First-principles data

PBEsol predicts that Ca1 Ga1 Si1 Zn2(100) surface [I-4m2] (thickness t = 6.0 Å) has a surface energy of 1.0 J/m².

vdW-DF-cx gives Al3 Hf2 Ru1(10-10) surface [P6$_3$/mmc] (thickness t = 4.5 Å) (remark: doubtful: it includes the strain energy of another functional's geometry) a surface energy of 2.1 J/m².

PBEsol gives Ru2 Si1(001) surface [C2/m] (thickness t = 16.2 Å) a surface energy of 2.8 J/m².

r²SCAN predicts that Mn2 Se4 Ti1(010) surface [Cm] (thickness t = 3.5 Å) has a surface energy of 0.2 J/m².

LDA predicts that Al4 Mo1(100) surface [I4/m] (thickness t = 9.8 Å) (remark: doubtful: it includes the strain energy of another functional's geometry) has a surface energy of 2.0 J/m².

PET-OMAD-S (machine-learned potential) gives the (001) surface of Ta2WMo6 [C2/m] (9.8 Å film) a surface energy of 3.3 J/m².

mBEEF predicts that the (110) surface of Ti2Pd2AlSb [I-42d] (4.3 Å film) (remark: doubtful: it includes the strain energy of another functional's geometry) has a surface energy of 1.6 J/m².

r²SCAN+rVV10 predicts that As1 Ca1 Cu1(11-20) surface [P-6m2] (thickness t = 8.1 Å) (remark: doubtful: it includes the strain energy of another functional's geometry) has a surface energy of 1.2 J/m².

r²SCAN predicts that the (010) surface of AgH3NBr [P21/m] (5.9 Å film) has a surface energy of 0.1 J/m².

HSE06 predicts that Ir1 P1 Zr1(100) surface [Pnma] (thickness t = 13.0 Å) (remark: doubtful: it includes the strain energy of another functional's geometry) has a surface energy of 2.6 J/m².

HSE12s gives Al1 N1 Ni1 O1(101) surface [P4/nmm] (thickness t = 12.5 Å) (remark: doubtful: it includes the strain energy of another functional's geometry) a surface energy of 0.7 J/m².

r²SCAN+D3(BJ) gives Ba1 Ge1 Ir1 Sn1(100) surface [P4/nmm] (thickness t = 10.5 Å) a surface energy of 0.9 J/m².

HSE06 gives Al1 Hg2 K1 S4(010) surface [I222] (thickness t = 11.2 Å) a surface energy of 0.1 J/m².

LDA+SOC predicts that Co3 Ni1(111) surface [Pm-3m] (thickness t = 6.0 Å) (remark: doubtful: it includes the strain energy of another functional's geometry) has a surface energy of 2.7 J/m².

r²SCAN predicts that B1 Ir4 Mg2 Sc2(101) surface [I4/mmm] (thickness t = 14.0 Å) has a surface energy of 1.6 J/m².

r²SCAN predicts that Ca5 O6 Zn1(010) surface [C2/m] (thickness t = 10.0 Å) has a surface energy of 1.5 J/m².